Compound	Case	Method	Remark	Result
gas-phase dissociation BH(NEtMe) → BH + NEtMe	-	PBE0-D3(BJ)//ωB97X-D3(BJ)	not checked against measurements	bond dissociation energy at 0 K 4.86 eV
gas-phase reaction Mg(NEt2)2 → Mg(NEt2) + NEt2	-	a collision-limit estimate on r2SCAN-D4//PBE0-D3(BJ)	not checked against measurements	log10 of an upper bound on the high-pressure rate constant in s⁻¹ at 200 °C -10.6; log10 of an upper bound on the high-pressure rate constant in s⁻¹ at 300 °C -5.3; log10 of an upper bound on the high-pressure rate constant in s⁻¹ at 400 °C -1.6
amorphous MgSiO3 network	reaction Si-O + NH3 → Si-NH2 + H-O of one molecule with one Si-O bond, at one 1.56 Å bond picked for a low transition state and for a low product, with the attacked Si bonded to 4 O, and the leaving O to 1 Si and 1 Mg at an angle of 135° to the bond	r2SCAN on r2SCAN+rVV10 geometries	the same calculation in r2SCAN+rVV10 missed its lab check on reaction energies; a learned potential made the glass; other bonds change too; the search is unsure in glasses with a metal; the attacked bond doesn't fully break	energy of the product minus that of the free molecule plus the empty glass 0.12 eV
stack of monoclinic HfO2(010) between TiN(001) electrodes with 7.5 more O per nm²	-	PBEsol	one small model of the interface	net electron gain of the electrode per interface area, Bader partitioning -7.86 per nm²